DFT results

MnNi3 intermetallic (#221) | a learned potential, Reuss's bound at 300 K, on a structure that the potential relaxed and DFT didn't | Reuss bulk modulus at 300 K from a machine-learning interatomic potential: 158.7 GPa
yttrium hafnium nitride Y3HfN4 (#12) | a learned potential, Reuss's bound at 300 K, on a structure that the potential relaxed and DFT didn't | Reuss bulk modulus at 300 K from a machine-learning interatomic potential: 192.7 GPa